{"compound": "monoclinic MoAl5", "space_group": "C2/c, #15", "method": "r²SCAN+D3(BJ)-ATM", "density of states within about 0.4 eV of the Fermi level [states/eV per atom]": 0.244}
{"compound": "cubic BaSr3Pd", "space_group": "Pm-3m, #221", "method": "r²SCAN-L", "density of states within about 0.4 eV of the Fermi level [states/eV per atom]": 0.864}